compound; symmetry; system; theory; remark; result
monoclinic Cu2HgIn2S5 (010) surface; Cm, No. 8; 7.9 Å thin film; r²SCAN; -; theoretical smallest direct gap 0.803 eV
trigonal Y2CI2; P-3m1, No. 164; -; TPSSh; -; "theoretical widest gap near the Fermi level 1.000 eV; theoretical gap between filled and empty levels 1.000 eV"
ZrCu4Al8; C2/m; Cd substituting for Al (12-fold site), 1 in 16; PBEsol; -; substitution energy 0.46 eV
trigonal CsKNaP (10-10) surface; P-3m1, No. 164; 9.0 Å thin film; r²SCAN; -; electron affinity 1.50 eV
CaPt3Ga2; P6/mmm; -; MS-PBEl; -; volume 17.7 Å³/atom
tetragonal Zr4GaB; P4/mcc, No. 124; -; PBEsol; -; density of states within about 0.4 eV of the Fermi level 1.064 states/eV per atom
triclinic Ca3PtZn3; P-1, No. 2; -; HSE06; -; density of states within about 0.4 eV of the Fermi level 0.487 states/eV per atom
monoclinic Mo2SSe2Te; Cm, No. 8; two-dimensional crystal, 2-layer slab; HISS; doubtful; ionization energy 5.73 eV
WNi3; Pm-3n; Pt substituting for Ni, 4.17% Pt; r2SCAN+rVV10; -; density of states within about 0.4 eV of the Fermi level 0.377 states/eV per atom
rhombohedral ScBiTe3; R3m, No. 160; two-dimensional crystal, 1L; LDA; -; theoretical band gap 1.29 eV
orthorhombic TiNiAl2 (001) surface; Cmcm, No. 63; 15.6 Å thin film; HSE06; -; density of states within about 0.2 eV of the Fermi level 0.368 states/eV per atom
Zr2N2O; C2/m; (010) surface, 6.4 Å film; PBEsol; -; theoretical smallest direct gap 1.103 eV